DFT results

DFT-LDA gives beta-cristobalite SiO₂ (I-42d, no. 122) (strained +4.5% in shear between [100] and [001]) a me* of 1.01 m₀. In experiments on SiO2 (amorphous), the electron mass is 0.5 m_e (film, tunnelling effective mass, thermally grown thin oxide, Fowler-Nordheim tunnelling).

mBJ gives orthorhombic GeSi₂O₆ (C222, no. 21) ((001) plane strained biaxially by -0.8%) a me* of 0.66 m₀.

r2SCAN meta-GGA gives trigonal Zn₄S₂SeTe (P3m1, no. 156) a me* of 0.17 m₀.

TM predicts that orthorhombic CdZn₄S₂Se₃ (Imm2, no. 44) has a me* of 0.13 m₀.

LDA+SOC gives orthorhombic GaAl₂N₃ (Imm2, no. 44) a me* of 0.37 m₀.

WC gives Li4HF3 (Pm-3m) (-1.5% uniaxial strain along [111]) a me* of 1.23 m₀.

r2SCAN meta-GGA predicts that tetragonal ordered In₀.₆Ga₀.₄N (I-4m2, no. 119) has a me* of 0.06 m₀.

DFT-LDA predicts that tetragonal ZrSnSe₂S₂ (P-4, no. 81) has a me* of 0.72 m₀.

r2SCAN+D4 predicts that tetragonal CS₂ (P4₂/mnm, no. 136) (remark: doubtful) has a me* of 1.51 m₀.

r2SCAN meta-GGA gives rhombohedral Mg₆S₃Se₂Te (R3m, no. 160) a me* of 0.25 m₀.

DFT-LDA predicts that SnO2 (P21/c) has a me* of 0.20 m₀. As measured, SnO2 (P42/mnm) has an electron mass of 0.3 m_e (density-of-states).

HSE06 hybrid DFT predicts that tetragonal La₂CdZnP₂O₂ (P-4m2, no. 115) has a me* of 0.27 m₀.

EV93 gives tetragonal AgCdSbS₄ (I-4, no. 82) (in the AgCdPS₄ lattice) a me* of 0.41 m₀.

r2SCAN meta-GGA predicts that monoclinic Sr₂GeO₂S₂ (C2/m, no. 12) (remark: doubtful: the result may have an error that comes from the set-up or the analysis) has a me* of 0.69 m₀.

r2SCAN+D3(BJ) gives monoclinic C₂H₁₂F₆N₂Si (C2/c, no. 15) a me* of 1.00 m₀.

r2SCAN meta-GGA predicts that Cd2SiGeP3Bi (P1) has a me* of 0.09 m₀.

HSE06 hybrid DFT gives trigonal CaAg₂S₂ (P-3m1, no. 164) a me* of 0.21 m₀.

rMS-RPBEl gives monoclinic AsSe (C2/c, no. 15) (under 3 GPa pressure) (remark: doubtful) a me* of 0.50 m₀.

r2SCAN+rVV10 gives monoclinic Pb₃STeSe (C2/m, no. 12) (remark: doubtful) a me* of 0.15 m₀.

HSE06 hybrid DFT gives rhombohedral CsYS₂ (R-3m, no. 166) a me* of 0.47 m₀.

rVV10 gives C26H34N4 (P-1) (at 2 GPa) a me* of 1.77 m₀.

r2SCAN meta-GGA predicts that monoclinic Li₅BiO₅ (C2/m, no. 12) has a me* of 0.59 m₀.

r2SCAN+D3(BJ)-ATM gives triclinic C₁₈H₁₀O₄ (P-1, no. 2) (remark: doubtful) a me* of 1.44 m₀.

r2SCAN meta-GGA gives Hg2MgZnSe4 (Ama2) a me* of 0.06 m₀.